compound	space group	system	functional	enthalpy of formation [eV atom⁻¹]	lab value
Te2I	P4/mmm	-	r2SCAN+rVV10	0.08	-
LaPI6	R3	no spin	r2SCAN+rVV10	-0.83	-
monoclinic Lu2O2(SO4)	C2/c, No. 15	-	r2SCAN+rVV10	-2.96	-
rhombohedral Ba7CaYFe	R-3m, No. 166	-	DFT (r2SCAN)	0.06	-
GdAlO3 perovskite	-	-	DFT (r2SCAN)	-3.58	formation enthalpy -1785 kJ/mol (perovskite, 298 K)
tetragonal Gd6ZnAl	P4/mmm, No. 123	-	DFT (PBE)	-0.17	-
trigonal Mo2C	P-3m1, No. 164	-	DFT (PBE)	-0.07	Mo2C (phase not stated): formation enthalpy -10.9 kcal/mol (298 K)
triclinic Hf2NbO6Br	P1, No. 1	-	r2SCAN+rVV10	-3.18	-
monoclinic KBiO2	C2/c, No. 15	-	DFT (PBE)	-1.37	-
Mg2NiO3	Immm	-	r2SCAN+U	-2.45	-
orthorhombic TiNi4Si	Pmn2_1, No. 31	-	DFT (r2SCAN)	-0.48	-
rhombohedral (PI3)(P4O9)	R3m, No. 160	-	r2SCAN+D4	-1.54	-